Calculated properties

Q: What does DFT (r2SCAN) give for Ca₄NiCu [C2/c]?
A: The volume is 28.2 Å³/atom.

Q: What does r2SCAN+rVV10 give for KCu₂IBr₂ [P2₁/m]?
A: The volume is 27.2 Å³/atom.

Q: What does DFT (r2SCAN) give for Ra₂Pb₃O₈ [C2/m]?
A: The volume is 18.5 Å³/atom.

Q: What does DFT (r2SCAN) give for Ba4Cu11Te8S2 [Pm]?
A: The volume is 23.7 Å³/atom.

Task: estimate the r2SCAN+U result for Mn₂O(PO₄) [P1̄].
Answer: volume 11.2 Å³/atom

Q: What does r2SCAN+U give for K₂NaNpBr₆ [P2₁/c]?
A: The volume is 34.4 Å³/atom.

Task: estimate the DFT (r2SCAN) result for La₃Zn₂In₃ [Cmcm].
Answer: volume 27.1 Å³/atom

Task: estimate the r2SCAN+rVV10 result for In₃Se [Cmmm].
Answer: volume 26.5 Å³/atom

Task: estimate the r2SCAN+rVV10 result for La₃CoTe [Pnma].
Answer: volume 29.2 Å³/atom

Task: estimate the DFT (r2SCAN) result for NiRu₃As₆P₂ [P2/m].
Answer: volume 16.1 Å³/atom

Q: What does DFT (r2SCAN) give for La5Ni2In [I4/mcm]?
A: The volume is 28.5 Å³/atom.

Task: estimate the DFT (r2SCAN) result for Y₂PdGe [P2₁/m].
Answer: volume 23.0 Å³/atom